Computed values

AgCu3O2 (R-3m) by r2SCAN+D4 -> electron band mass 1.11 mₑ